Crystal, Symmetry, Case, Theory, Result
Ba2CdAsP, Cmc21, -, r2SCAN+rVV10, net moment 0.00 μB per atom
FeMoO3, R3c, -, r2SCAN+U, volume 11.1 Å³ per atom
SrGe2, I41/amd, spin-orbit: if heavy, linear response in r2SCAN, electron-phonon coupling λ 1.03
Se3S, P3121, -, DFT (r2SCAN), shear modulus 7 GPa; Young's modulus 17 GPa